Formula & Symmetry & Case & Functional & Remark & Result & observed \\
\hline
Al2Cu(001) surface & Immm, No. 71 & 16.6 Å thin film & DFT-PBE & - & density of states within about 0.2 eV of the Fermi energy 0.325 states/eV per atom & - \\
Al6SbAs5(10-10) surface & P31m, No. 157 & 18.3 Å thin film & DFT-PBEsol & - & mean NN distance 2.461 Å; slab thickness d between the centres of the outermost atoms 16.77 Å; shortest interatomic distance d_min 2.396 Å & - \\
YCo2B2 & I4/mmm, No. 139 & Pd at the Co position, site fraction 1/10 & MACE-MPA-0 (machine-learned potential) & - & ΔE_sub 0.96 eV & - \\
In2GaAl3As6 & C2/m & - & DFT (LDA) & - & density of states within about 0.4 eV of the Fermi energy 0.375 states/eV per atom & - \\
hafnium(IV) silicate (HfSiO4) & P2/c, No. 13 & - & DFT-PBEsol & - & mass per unit volume 6.767 g/cm³; mean NN distance 1.817 Å; a-axis length 5.274 Å; unit-cell parameter b 5.336 Å; cell length c 5.325 Å; conventional unit cell angle β 117.6 degrees & HfSiO4 (tetragonal, I41/amd): density = 7 g/cm³ (298 K) \\
ordered Zr0.5Ti0.5N(10-10) surface & R-3m, No. 166 & 5.3 Å thin film & PET-OMat-S (machine-learned potential) & - & surface energy σ 2.43 J/m2 & - \\
zinc-blende boron monophosphide(110) surface & F-43m, No. 216 & 9.6 Å thin film & PET-MAD-S 1.6 (machine-learned potential) & - & surface energy σ 2.14 J/m2 & - \\
ordered WS0.5Se1.5 & C2/m, No. 12 & - & DFT (LDA) & - & computed direct band gap 1.353 eV & - \\
CsKSnCl6 & F-43m, No. 216 & - & PBE0@PBE & - & computed direct band gap 4.628 eV & - \\
pyrochroite H2MnO2 & - & ultrathin sheet, 2-layer & rev-vdW-DF2 & not the ground state & highest spin magnetic moment among all atomic sites 4.494 μB & - \\
PbSb2O6-type strontium metaantimonate & P-31m, No. 162 & - & MACE-MPA-0 (machine-learned potential) & - & enthalpy of formation -2.11 eV/atom & - \\
ε-Ti2N & P42/mnm & (100) surface, 19.8 Å film & DFT (r2SCAN) & - & density of states within about 0.2 eV of the Fermi energy 0.631 states/eV per atom & - \\